DFT results

## PtFeSc₂C in P4/mmm
r²SCAN results
interband imaginary permittivity ε″ at 3 eV: 11
interband imaginary permittivity ε″ at 5 eV: 8.1

## RbNaTl2I4 in P2/m
r²SCAN+rVV10 results
principal component of the electric field gradient at the rubidium site: -1.04 ×10²¹ V/m²
EFG asymmetry (Rb): 0.05
absolute value of eQV_zz/h at the rubidium nucleus: 3.34 MHz
highest ν_NQR(Rb): 1.67 MHz
principal component of the electric field gradient at the sodium site: 0.086 ×10²¹ V/m²
EFG asymmetry (Na): 0.52

## LiNaSiF₆ in P312
r²SCAN results
ab-plane effective electron mass: 0.63 mₑ
electron effective mass along c: 0.61 mₑ

## HfZr2InB in P4/mmm
r²SCAN results
nearest-neighbour bond length d(Hf–B): 2.30 Å
nearest-neighbour bond length d(Zr–B): 2.33 Å
nearest-neighbour bond length d(Zr–In): 3.27 Å